At the PBEsol level, AgMg2GaSe4 [I-42m] shows a bulk elastic modulus of 53 GPa.

At the SG4 level, LaRhH6 [R-3m] shows a bulk elastic modulus of 72 GPa.

According to PBEsol, Sc3TiCu4 [P4/mmm] has a bulk elastic modulus of 107 GPa.

At the PBEsol level, Mg3Y2Sc [P4/mmm] shows a bulk elastic modulus of 46 GPa.

At the PBEsol level, Cd4SSeTe2 [P3m1] shows a bulk elastic modulus of 47 GPa.

At the PET-OMat-S (machine-learned potential) level, Ba2Sr2Ti2Te3Se5 [P1] shows a bulk elastic modulus of 21 GPa.

According to PET-OMAD-S (machine-learned potential), Ta3GaC [Cmcm] has a bulk elastic modulus of 206 GPa.

At the SevenNet-0 (machine-learned potential) level, Pt2AgB [P-3m1] shows a bulk elastic modulus of 100 GPa.

At the MACE-MPA-0 (machine-learned potential) level, Si3C2Ge [Imm2] shows a bulk elastic modulus of 154 GPa.

At the MACE-MPA-0 (machine-learned potential) level, CsFeF6 [R-3m] (remark: doubtful: it relaxed to a cell whose proportions differ from the given one's by over 8%) shows a bulk elastic modulus of 18 GPa.

At the PBEsol level, Cs2Ca2AsP [P4mm] shows a bulk elastic modulus of 23 GPa.

At the PBEsol level, Al4P2BiSb [P-4m2] shows a bulk elastic modulus of 64 GPa.

According to PBEsol, TaMoN2 [Pmn21] has a bulk elastic modulus of 259 GPa.

At the HISS level, RuCo2Ga [Fm-3m] shows a bulk elastic modulus of 141 GPa.

At the Stillinger-Weber (force field) level, ZnHg3SSeTe2 [Cm] shows a bulk elastic modulus of 53 GPa.

At the PBEsol level, ScHfZnGa [P4mm] shows a bulk elastic modulus of 104 GPa.

At the PBEsol level, In2Al2Sb3As [R3m] shows a bulk elastic modulus of 51 GPa.

According to LDA, Cu2TeI6 [R-3] has a bulk elastic modulus of 19 GPa.

According to PET-MAD-S 1.6 (machine-learned potential), ZrGa2In [P4/mmm] has a bulk elastic modulus of 82 GPa.

At the PBEsol level, CsK2OCl [P4/mbm] shows a bulk elastic modulus of 20 GPa.

According to PBEsol, TiAlN2 [P4/mmm] has a bulk elastic modulus of 274 GPa.

At the PET-MAD-S 1.6 (machine-learned potential) level, V2In [I4/mmm] shows a bulk elastic modulus of 142 GPa.

At the MACE-MPA-0 (machine-learned potential) level, Y4Co4InGa [C2/m] shows a bulk elastic modulus of 82 GPa.

At the PET-OMAD-S (machine-learned potential) level, SrAg2Se2 [P-3m1] shows a bulk elastic modulus of 53 GPa.

According to PBE0, BaCuF4 [P4/mbm] has a bulk elastic modulus of 58 GPa.

According to PBEsol, YCu2Pb [Fm-3m] has a bulk elastic modulus of 84 GPa.

According to PBEsol, B3PAsSb [P3m1] has a bulk elastic modulus of 133 GPa.

At the SevenNet-l3i5 (machine-learned potential) level, RbLiI2O6 [Pm] shows a bulk elastic modulus of 10 GPa.

At the PBEsol level, Hf3VN [Pm-3m] shows a bulk elastic modulus of 174 GPa.

According to HISS, MgScZnNi [F-43m] has a bulk elastic modulus of 86 GPa.

At the PBEsol level, Al7P4Sb3 [R3] shows a bulk elastic modulus of 70 GPa.

According to SevenNet-0 (machine-learned potential), Pd3RuSi8 [Pm-3m] has a bulk elastic modulus of 129 GPa.